| Crystal | Symmetry | Method | μ_n at room temperature from AMSET [cm²/(V s)] | Maximum n-type power factor at room temperature (AMSET) [μW/(cm K²)] | S (AMSET, n_e = 10¹⁹ cm⁻³, T = 300 K) [μV/K] | Maximum figure of merit zT under electron doping at room temperature using an assumed lattice thermal conductivity | μ_e (AMSET, 300 K, second-best axis) [cm²/(V s)] | Polar optical phonon scattering rate of electrons in the pure crystal at room temperature [per ps] |
|---|---|---|---|---|---|---|---|---|
| In₄Te₃ (tetraindium tritelluride) | Pnnm | AMSET without the carriers' screening of phonons (r2SCAN's bands fitted to HSE06's, with spin-orbit coupling) | 353 | 5.2 | -109 | 0.13 | 359 | 29.4 |
| AlInAg₂Te₄ | I-4 | AMSET without the carriers' screening of phonons (r2SCAN's bands fitted to HSE06's, with spin-orbit coupling) | 710 | 4.5 | -89 | 0.12 | 703 | 17.9 |